amorphous In-Zn mixed oxide with a molar In-to-Zn ratio of 5:1, O atom (bonded to 3 In; to 4 In without the defect; 2.87 Å from the defect) at interstitial H (charge -1; as a hydroxyl; nearest metals In at 2.6 Å, In at 2.6 Å, In at 2.7 Å, Zn at 2.9 Å and In at 2.9 Å)
functional: HSE06 on r2SCAN geometries
remark: such values missed their lab check; a learned potential made the glass; it may ionize in a larger cell; metals trap two of the electrons, and in HSE06 such forms are almost never as stable as charge +1; includes a lasting rearrangement of the glass
C_Q (e²qQ/h) of ¹⁷O: 4.95 MHz

sphalerite-type Al0.75Sc0.25N with 4.17% Ca occupancy of the cation sites and 4.17% O occupancy of the anion sites, fully relaxed, single Al34Sc12Ca2N46O2 SQS
functional: LDA
remark: not checked against measurements
relative energy (wurtzite phase = 0): 112.9 meV per formula unit

amorphous indium gallium zinc oxide with an atomic ratio of In:Ga:Zn = 2:1:3, O atom (bonded to 2 In and 2 Zn; 2.68 Å from the defect) at an O vacancy (charge 0; the missing O was bonded to 2 In and 2 Zn; nearest metals In at 1.6 Å, Zn at 1.8 Å, In at 2.3 Å, Zn at 2.5 Å and Zn at 3.4 Å)
functional: HSE06 on r2SCAN geometries
remark: such values missed their lab check; a learned potential made the glass
C_Q (e²qQ/h) of ¹⁷O: -1.36 MHz

a regular Ge-Ge bond with added H near the interface of nitrided GeO2 on Ge(001), 1.1 Å into the Ge from interface 2
functional: HSE06
remark: one site in one model; the passivant doesn't stay bonded at the defect; the defect moves or rebonds away from this site; this method missed its lab check
73Ge isotropic hyperfine interaction at the main spin-bearing atom, charge state 0: -223.7 MHz

α-quartz SiO2 (P3221, no. 154), F–S defect pair (F_O–S_O), most favourable atomic arrangement for each defect charge
functional: HSE06
remark: not checked against measurements
relaxation volume at charge -1, Fermi level at the top of the valence band: 15.1 Å3
relaxation volume of the defect with charge -1, electron chemical potential at the CBM: -1.7 Å3
dE_f/dε_∥ ((001) biaxial strain, tension positive, charge state -1, EF = E_VBM): -68 meV/%
strain derivative of the defect formation energy for uniaxial stress along [100] (tensile strain positive), charge state -1, EF at the VBM, minimum over defect orientations: -50 meV/%
maximum strain derivative of the defect formation energy over orientations, uniaxial tension along [100], charge state -1, Fermi level at the VBM: -19 meV/%

Ga dangling bond (backed by two As and one O) with an added S near the Al2O3/cation-terminated In0.5Ga0.5As(001) interface, 0.4 Å into the In0.5Ga0.5As from interface 1, its upper cation-terminated (001) face against Al2O3
functional: TASK
remark: one site in one model; shallow levels aren't counted; a lower structure may be missing; the passivant also bonds to other atoms
q(EF = E_VBM), In0.5Ga0.5As: 1 e
stable defect charge state at EF = EC of In0.5Ga0.5As: -1 e

reaction Mo(N(CH3)2)4(NH2)* + H* → Mo(N(CH3)2)3(NH2)* + HN(CH3)2* on Mo/N-terminated β-Mo2N(001)
functional: rev-vdW-DF2
remark: this method missed its lab check
E_act vs. separately adsorbed reactants: 1.10 eV

otherwise H-covered Si(110), band of the symmetric Ge-H stretch of GeH3 bonded to Ge (one mode per cell) at the reacting site after the step Ge2H6(g) → Ge2H5* + H* (at two bonded surface atoms (bare Si and bare Si)), 1.3 nm² cell
functional: rev-vdW-DF2
remark: the product may have lower forms
average bond length for the stretching mode: 1.541 Å

AlN, C–vacancy defect pair (C_N–V_Al), total spin moment of 0 μB in the 0 charge state and 1 μB in the -1 charge state, with a metastable structure in the -1 charge state
functional: r2SCAN
remark: it has rearranged away from the named sites; one charge is never the lowest (negative U); the same atoms are lower as another defect
mass-weighted lattice relaxation ΔQ between the 0 and -1 charge states: 1.13 amu^½ Å
largest shift in atomic position between the relaxed 0 and -1 charge states: 0.11 Å

cation-codoped polar orthorhombic ZrO2 containing La (6.25% of cation sites) and Nb (6.25% of cation sites), (001)-oriented film at -2% epitaxial strain, biaxial, one Zr28La2Nb2O64 special quasirandom structure, uniform switching in which polar layers become spacers and vice versa
functional: HSE06 on r2SCAN+rVV10 geometries
calculated band gap (at the transition state): 4.65 eV

hydrogen interstitial defect in a-In-Ti-O, In/Ti = 5/1, S2 (155-atom structural model)
functional: DD-PBE0 + transition-state theory with r2SCAN prefactors
remark: a learned potential made the glass; the activation energy is too high, to judge by measurements on In-Ga-Zn oxides
diffusion activation energy of the defect (charge state +1, 100–400 °C): 1.50 eV
log10 D0 (cm²/s), q = +1, 100–400 °C: -0.3

β-Si3N4(0001) (NH2: 6.0 nm⁻², NH: 6.0 nm⁻²), band of the antisymmetric B-H stretch of BH2 bonded to B and N (2 modes per cell) at the reacting site after the step N-H* + B2H6 → N-B2H5* + H2, lateral cell size 1.5 nm²
functional: rev-vdW-DF2
remark: such values missed their lab check in r2SCAN+rVV10; the product may have lower forms
mean harmonic wavenumber weighted by IR intensity: 2535 cm^-1

gas-phase reaction Hf(CH3O)(MeCp)2(CH3) + cyclo[OSiH2OSiH2OSiH2] → Hf(OSiH2OSiH2OSiH2OCH3)(MeCp)2(CH3), second reactant: a molecular model of a siloxane ring of three Si; surface modeled: silica
functional: ωB97X-D3(BJ)
r(Hf–O) of the reacting bond in the first reactant: 1.95 Å
MBO of the reacting Hf–O bond in reactant 1: 1.03
net charge on the Hf atom in reactant 1 by Hirshfeld partitioning: 0.56 e
r(Si-O) for the reacting bond of reactant 2: 1.64 Å
BO_Mayer(Si–O) of the reacting bond in reactant 2: 1.11
q_Hirshfeld(Si) at the reaction site in reactant 2: 0.51 e

single Sn atom adsorbed on monolayer 1T-SnS2, no reaction with the surface
functional: HSE06+D3(BJ)//r2SCAN+rVV10
remark: the same calculation in r2SCAN+rVV10 missed its lab check
−E_ads, relative to the free atom (positive for stable adsorption): 2.30 eV

interstitial H defect in the near-interface region of a SiO2/4H-SiC(11-20) stack, 1.5 Å from interface 1 inside 4H-SiC, 1 C + 1 Si bonds in charge state +1, 2 Si bonds in charge state -1
functional: r2SCAN
remark: one site in one model; the same calculation in HSE06 missed its lab check
U_eff (q = 0): -0.17 eV

monoclinic HfO2 (P21/c, no. 14), Nb-on-Hf substitution (Nb_Hf), charge 0, spin 1/2, about C1 symmetry, nucleus: Nb with 7 O at 2.00 to 2.26 Å, part of the defect and with the most spin
functional: DD-PBE0 on HSE06 geometries
atomic spin population (Voronoi partitioning): 0.771 electrons

bare RuAl(110), ordered monolayer of the carboxylic acid C9H18O2 (R-COOH → RCOO* + ½ H2, R = octyl), 5.32 molecules per nm², 2 per cell
functional: r2SCAN+rVV10 on rev-vdW-DF2 geometries
remark: this kind of calculation missed its lab check; r2SCAN+rVV10's magnetism here may be an artefact; such changes were mostly too negative
change in work function after coating (Δφ): -1.43 eV

amorphous indium gallium zinc oxide with an atomic ratio of In:Ga:Zn = 2:1:2, Zn atom (bonded to 4 O; 3.90 Å from the defect) at an O vacancy (charge 0; the missing O was bonded to 2 In and 1 Zn; nearest metals In at 1.9 Å, Zn at 2.3 Å, Zn at 2.6 Å, In at 2.7 Å and Zn at 3.2 Å)
functional: r2SCAN
remark: not checked against measurements; a learned potential made the glass; it may ionize in a larger cell; with the core hole its sign may differ
initial-state Zn 1s core-level shift (CLS) from the mean Zn binding energy in the defect-free film: -0.32 eV
Zn 1s binding energy shift in the initial-state approximation, relative to the same atom without the defect: -0.34 eV

Sb2Te3, recoiling Te atom, tetradymite structure, bonded to 6 Sb, 140-atom cell at 0 K, at r2SCAN+rVV10's lattice, kicked along [-0.35 1 -0.65 0.03], 36° from pointing at a bonded neighbour, on a line that passes 0.9 Å from the Te atom 4.2 Å ahead, one trajectory after a recoil of 10.9 eV
functional: r2SCAN
remark: not checked against measurements
maximum potential energy along the trajectory relative to the perfect crystal: 7.74 eV

amorphous In-Ga-Zn oxide (In:Ga:Zn = 1:3:6), Zn atom (bonded to 4 O at 1.95 to 2.05 Å), defect-free, quenched sample 7
functional: LAK on r2SCAN geometries
remark: such values missed their lab check; a learned potential made the glass
⁶⁷Zn NMR quadrupolar coupling parameter C_Q: 18.9 MHz

ordered AlSb0.75As0.25 (P-43m, no. 215), interstitial H atom (H_i), ordered alloy
functional: r2SCAN+rVV10
Bader charge of the H atom in charge state +1: -0.41 e
Bader charge of the H atom in charge state -1: -0.84 e

reaction Al(N(CH3)2)(Cp)* → Al(Cp)* + N(CH3)2* on Al/Cu-terminated θ-CuAl2(101)
functional: r2SCAN+rVV10//rev-vdW-DF2
remark: this method puts whole depositions too far uphill
reaction energy E_rxn, non-interacting separate adsorbates: 0.07 eV

gas-phase protonolysis TS for NbI5 + (CH3)2NNH2 → Nb(CH3N(CH3)NH)I4 + HI, singlet PES
functional: ωB97X-D3(BJ)
unsigned imaginary frequency νi: 64 cm^-1
q_Hirshfeld (first reactant fragment): -0.38 e

zinc-blende SiC, B–C defect pair (B_Si–C_Si), 3C polytype, charge 0, spin 1/2, about Cs symmetry, nucleus: C with 1 C at 1.68 Å and 3 Si at 1.92 to 1.93 Å, 2.55 Å from the atom with the most spin
functional: r2SCAN on HSE06 geometries
atomic spin population (Voronoi partitioning): 0.054 electrons

bare Cu(100) surface, surface Cu atom (bonded to 8 Cu, and to O of the adsorbate; 0.1 Å above the adsorbate-free surface's top heavy atom; one of 3 alike) beside intact adsorbed MoO2Cl2, 0.99 nm⁻² coverage
functional: r2SCAN on r2SCAN+rVV10 geometries
remark: at best metastable, as a reacted form is lower
ground-state Bader charge of Cu: 0.15 e
final-state Bader charge of Cu, including the core-hole charge: 0.63 e
highest minus lowest initial-state Cu 2p3/2 core-level shift (CLS) among like atoms: 0.31 eV

1T-HfS2 (P-3m1, no. 164), Na-on-Hf substitution (Na_Hf)
functional: r2SCAN+rVV10 with HSE06 band edges + a polaron self-interaction correction
remark: may be too deep
charge-state transition level (-2/-3) referenced to the VBM: 0.53 eV
charge-state transition level (-2/-3) under the CBM: 1.32 eV

bare Ta(110) surface, O atom (bonded to 3 Ta of the surface; one of 2 alike) of reacted O2 (split into 2 × O (on Ta)), 0.81 nm⁻² coverage
functional: RPBE ΔSCF on r2SCAN+rVV10 geometries
remark: not checked against measurements; other products may be lower
work-function-corrected O 1s binding energy shift vs. O with 2 bonded H neighbours in H2O vapour (Φ of the adsorbate-free surface added): -4.62 eV

OH-terminated m-ZrO2(-111) (4.5 bridging OH nm⁻²), Zr atom (in Br3Zr; bonded to 3 Br, and to 3 O of the surface) of the adsorbed product of the step O-H* + ZrBr4 → O-ZrBr3* + HBr, 0.75 nm⁻² coverage
functional: PBEsol ΔSCF on r2SCAN+rVV10 geometries
remark: its lab check passed, but had no case like this; the product may have lower forms; less sure for a transition metal in a compound
Zr 3d5/2 chemical shift referenced to the substrate's own Zr 3d5/2 line: 0.28 eV

reaction of adsorbed SiH4 with adsorbed Cl to form adsorbed SiH3 and adsorbed HCl on the Si-terminated (110) facet of Mo5Si3
functional: RPBE//rev-vdW-DF2
remark: not checked against measurements
reaction energy E_rxn, non-interacting separate adsorbates: 0.88 eV

zinc-blende GaP (F-43m), interstitial H, net spin 1 μB at charge 0 and 0 μB at charge -1, in a metastable form at charge -1
functional: HSE06
remark: one charge is never the lowest (negative U)
charge-state transition level (0/-1) referenced to the VBM: 1.62 eV
charge-state transition level (0/-1) under the CBM: 0.64 eV

the second transition state in the aqueous cleavage of the Si-N bond of SiF3-NHSiH3 (a cluster model of silicon nitride) by NH2O⁻, 3 further explicit waters, etchant at 1 mol/L, associative path; at this point: Si-O forms
functional: ωB97M-V/SMD//B3LYP-D4
WBI of the Si–N bond to the leaving group: 0.72
partial charge on the central Si from IAO population analysis: 1.94 e
leaving-nitrogen IAO charge: -1.21 e
WBI(Si–O, forming): 0.21

Ge(100)-2×1 with the dangling bond of every dimer atom saturated by one H, etch step (*Ge)2(*GeH)GeF + HF(g) + NH3(g) → (*Ge)2GeF2 + *GeH2 + NH3(g) (HF breaking the Ge-Ge dimer bond, with NH3 as the proton's relay), periodic slab with a lateral area of 1.28 nm²
functional: HSE06-D3(BJ)//r2SCAN+rVV10
remark: not checked against measurements
pre-reaction coadsorption energy of the two molecules (negative values indicate binding): -1.13 eV